Calculated properties

Mn3Al2Ge (space group Cmmm) by DFT (r2SCAN) -> stabilisation energy of non-collinear magnetic order with respect to the lowest-energy collinear order 36.5 meV per magnetic atom, energy gain of noncollinear order at fixed geometry 32.7 meV per magnetic atom, E(lowest coplanar or collinear) − E(noncoplanar) 14.1 meV per magnetic atom, E(trial's own order) − E(lowest order found, collinear or not) 36.5 meV per magnetic atom, relative spin angle θ for the closest neighbors that are not collinear 100 degrees, net magnetisation per magnetic atom with non-collinear spins allowed 0.00 Bohr magnetons
orthorhombic ordered CdSe0.75S0.25 (space group Pmn21, no. 31), Sb-on-Se substitution by the study of a defect (r2SCAN+rVV10, against HSE06's band edges, with one trapped carrier's self-interaction removed) -> defect formation energy E_f (E_F at midgap, most favorable chemical potentials) 1.28 eV